Simulation summary

orthorhombic CrB(010) covered by body-centered tetragonal In(101)
functional: r²SCAN+rVV10
work of separation W_sep: 3.13 J m⁻²
smallest cross-interface atomic separation: 2.55 Å
work function of In minus that of CrB: -0.249 eV